First-principles data

## tetragonal CuInS₂(110) on top of cubic GaAs(110)
r2SCAN+rVV10 results
remark: this method missed its lab check
conduction band offset (CuInS₂ relative to GaAs): -0.64 eV

## F-43m BeTe(110) on F-43m ZnS(110)
r2SCAN+rVV10 results
remark: this method missed its lab check
conduction band offset (BeTe relative to ZnS): 0.88 eV

## F-43m ZnSe(110) on F-43m GaAs(110)
r2SCAN+rVV10 results
remark: this method missed its lab check
conduction band offset (ZnSe relative to GaAs): 0.00 eV
experiment: the interface of ZnSe with GaAs: conduction band offset 0.75 eV (in size, (001) face, ZnSe on GaAs(001), Se-rich interface, photoemission)

## cubic AlAs(110) on top of cubic CdS(110)
HSE results
remark: this method missed its lab check
conduction band offset (AlAs relative to CdS): 0.85 eV

## F-43m CdSe(110) on F-43m ZnTe(110)
r2SCAN+rVV10 with dielectric-dependent hybrid r2SCAN band edges results
remark: this method missed its lab check
conduction band offset (CdSe relative to ZnTe): -1.47 eV
experiment: the interface of ZnTe with CdSe: conduction band offset 1.35 eV (ZnTe's edge is the higher, film)

## cubic GaP(110) on top of cubic Si(110)
r2SCAN+rVV10 results
remark: this method missed its lab check
conduction band offset (GaP relative to Si): 0.64 eV
experiment: the interface of GaP with Si: conduction band offset 0.1 eV (in size, film, (111) face, MBE-grown Si/GaP(111) heterojunction, C-V profiling)

## cubic ZnS(110) on top of cubic AlP(110)
r2SCAN+rVV10 with HSE06 band edges results
remark: this method missed its lab check
conduction band offset (ZnS relative to AlP): 0.50 eV

## zinc-blende BeTe(110) on top of cubic CdS(110)
r2SCAN+rVV10 with HSE06 band edges results
remark: this method missed its lab check
conduction band offset (BeTe relative to CdS): 1.50 eV

## F-43m InAs(100) on F-43m ZnTe(100), fit 2
HSE results
remark: this method missed its lab check
conduction band offset (InAs relative to ZnTe): -1.93 eV

## zinc-blende AlSb(100) on top of cubic GaSb(100), coincidence cell 2
r2SCAN+rVV10 with dielectric-dependent hybrid r2SCAN band edges results
remark: this method missed its lab check
conduction band offset (AlSb relative to GaSb): 0.59 eV
experiment: the interface of GaSb with AlSb: conduction band offset 0.487 eV (AlSb's edge is the higher, 300 K)

## Fd-3m Si(110) on F-43m BeTe(110)
r2SCAN+rVV10 with HSE06 band edges results
remark: this method missed its lab check
conduction band offset (Si relative to BeTe): -1.02 eV

## zinc-blende ZnTe(100) on top of cubic GaSb(100), coincidence cell 2
r2SCAN+rVV10 results
remark: this method missed its lab check
conduction band offset (ZnTe relative to GaSb): 0.86 eV
experiment: the interface of GaSb with ZnTe: conduction band offset 1.25 eV (in size, crystalline ZnTe on GaSb(110), photoemission)

## cubic Ge(110) on top of zinc-blende BeTe(110)
r2SCAN+rVV10 results
remark: this method missed its lab check
conduction band offset (Ge relative to BeTe): -0.75 eV

## cubic GaP(110) on top of cubic ZnS(110)
r2SCAN+rVV10 results
remark: this method missed its lab check
conduction band offset (GaP relative to ZnS): -0.02 eV

## cubic InAs(110) on top of cubic GaSb(110)
r2SCAN+rVV10 with dielectric-dependent hybrid r2SCAN band edges results
remark: this method missed its lab check
conduction band offset (InAs relative to GaSb): -0.86 eV
experiment: the interface of GaSb with InAs: conduction band offset 0.88 eV (in size)

## cubic InP(100) on top of cubic ZnSe(100), coincidence cell 2
r2SCAN+rVV10 results
remark: this method missed its lab check
conduction band offset (InP relative to ZnSe): -0.72 eV

## cubic InAs(110) on top of cubic CdSe(110)
r2SCAN+rVV10 with dielectric-dependent hybrid r2SCAN band edges results
remark: this method missed its lab check
conduction band offset (InAs relative to CdSe): -0.45 eV

## tetragonal CuGaTe₂(110) on top of cubic CdSe(110)
r2SCAN+rVV10 with dielectric-dependent hybrid r2SCAN band edges results
remark: this method missed its lab check
conduction band offset (CuGaTe₂ relative to CdSe): 0.76 eV

## cubic GaN(100) on top of cubic BP(100), coincidence cell 2
r2SCAN+rVV10 results
remark: this method missed its lab check
conduction band offset (GaN relative to BP): -1.09 eV

## cubic ZnSe(110) on top of cubic Ge(110)
r2SCAN+rVV10 results
remark: this method missed its lab check
conduction band offset (ZnSe relative to Ge): 0.05 eV
experiment: the interface of Ge with ZnSe: conduction band offset 0.51 eV (in size, average value, amorphous and crystalline Ge, photoemission)

## cubic CdSe(110) on top of cubic GaSb(110)
HSE results
remark: this method missed its lab check
conduction band offset (CdSe relative to GaSb): -0.74 eV

## cubic GaN(100) on top of SiC(100) (F-43m), coincidence cell 2
r2SCAN+rVV10 results
remark: this method missed its lab check
conduction band offset (GaN relative to SiC): 0.22 eV
experiment: the interface of SiC with GaN: conduction band offset 0.62 eV (in size, on 6H-SiC, type-II)

## Fd-3m Si(110) on F-43m AlP(110)
r2SCAN+rVV10 results
remark: this method missed its lab check
conduction band offset (Si relative to AlP): -0.06 eV

## cubic BeSe(110) on top of tetragonal CuGaS₂(110)
HSE results
remark: this method missed its lab check
conduction band offset (BeSe relative to CuGaS₂): 0.71 eV